## RhB (Pnma)
r²SCAN results
density: 9.76 g/cm³
cohesive energy: 6.15 eV/atom
states at Fermi level: 0.101 per eV per atom

## Mo2SeS3 (Pnma)
r²SCAN results
density: 5.15 g/cm³
energy above competing phases: 0 meV/atom
cohesive energy: 4.70 eV/atom

## AgZnAlTe₃ (Cm)
r2SCAN+rVV10 results
density: 5.46 g/cm³
energy above competing phases: 17 meV/atom
cohesive energy: 3.11 eV/atom

## Sc₁₆CdGe₁₁ (P4̄)
r²SCAN results
density: 4.75 g/cm³
energy above competing phases: 48 meV/atom
cohesive energy: 4.71 eV/atom
states at Fermi level: 0.32 per eV per atom